Calculated properties

r2SCAN on r2SCAN+rVV10 geometries run on a-HfO2 with OH coverage of 6.7 nm⁻², adsorbed product of the step O-H* + O-Hf(NMe2)3* → (O)2Hf(NMe2)2* + HNMe2 (earlier: Hf(NMe2)4 binds at O-H and loses NMe2 as HNMe2), areal coverage of 0.84 per square nanometer (remark: one small patch, and a learned potential made the glass; the product may have lower forms) finished: shift of the vacuum level by the adsorbate (relative to the adsorbate-free surface) = 0.10 eV